Q: What does DFT-r2SCAN give for Au6Mg5 (space group Immm, no. 71)?
A: The permittivity at 633 nm (ε1) is -28 and the permittivity at 633 nm (ε2) is 17.

Q: What does DFT-r2SCAN give for In4MgZr5 (space group P4/mmm, no. 123)?
A: The volume is 22.1 Å³ per atom.

Q: What does r2SCAN+rVV10 give for C8H7IO3 (space group P-1, no. 2)?
A: The energy above hull is 222 meV/atom, the cohesive energy is 4.95 eV/atom, the density is 2.18 g/cm³ and the formation energy with spin-orbit coupling is -0.311 eV/atom.

Task: estimate the DFT-r2SCAN result for Rh5Zn6 (space group Immm, no. 71).
Answer: width of hyperbolic range 0.00 eV and mean interband ε2 from 800 to 2500 nm 32

Q: What does r2SCAN + SOC give for C6H13FO5 (space group P21, no. 4)?
A: The valence spin splitting is 0.00 meV and the conduction spin splitting is 0.00 meV.

Task: estimate the DFT-r2SCAN result for CmRe2O8 (space group Fm-3m).
Answer: net moment 6.49 μB per formula unit, magnetisation 0.34 T and spin polarisation at Fermi level -52 %

Q: What does DFT-r2SCAN give for ordered Hf0.5Zr4.5Zn (space group P4/mmm, no. 123)?
A: The volume is 21.4 Å³ per atom.

Q: What does DFT-r2SCAN give for CsO8P2Ru (space group R-3, no. 148)?
A: The electron density of states mass is 6.2 m_e, the effective density of conduction states at 300 K is 3.9e+20 per cm³, the distance to the next conduction band of its spin is 0.16 eV, the hole mass is 4.5 m_e, the hole density of states mass is 4.1 m_e and the effective density of valence states at 300 K is 2.1e+20 per cm³.

Q: What does r2SCAN+rVV10 shifted to the HSE06 gap give for La2Rb3SmTe6 (space group C2/m, no. 12) (remark: 4f levels left out)?
A: The computed onset above band gap is 0.60 eV, the onset of direct absorption at 10 per μm is 2.85 eV, the direct absorption at 589 nm is 0.00 per μm and the efficiency of an ideal solar cell 0.5 μm thick by direct absorption is 6.3 %.

Q: What does DFT-r2SCAN give for GePV6 (space group Pm-3, no. 200)?
A: The mean Bader charge (V) is 0.51 e, the mean Bader charge (Ge) is -1.42 e and the mean Bader charge (P) is -1.64 e.

Q: What does r2SCAN+rVV10 give for RbHS3 (space group P21)?
A: The computed least direct gap is 2.15 eV.

Task: estimate the DFT-r2SCAN result for Cu10Co4MnSn5S20 (space group I-4).
Answer: formation energy -0.50 eV per atom

Q: What does r2SCAN+U give for Li2SrNpF8 (space group C2)?
A: The sizes of spin moments (with spin-orbit coupling, Np) is 2.49 μB and the net spin moment (with spin-orbit coupling) is 2.87 μB per formula unit.

Q: What does r2SCAN+U give for O12P4V (space group P21, no. 4)?
A: The mean electron effective mass is 27.00 electron masses.

Q: What does DFT-r2SCAN give for K3Pu2S6Ti (space group C2/m, no. 12)?
A: The site moments (Pu) is 4.73 μB and the site moments (Ti) is 0.84 μB.

Task: estimate the DFT-r2SCAN result for Ca3Ga4Ge4 (space group Immm, no. 71).
Answer: states at the Fermi level per eV per atom of its element (Ca 3d) 0.19, states at the Fermi level per eV per atom of its element (Ga 4s) 0.13, states at the Fermi level per eV per atom of its element (Ga 4p) 0.21, states at the Fermi level per eV per atom of its element (Ge 4s) 0.062 and states at the Fermi level per eV per atom of its element (Ge 4p) 0.20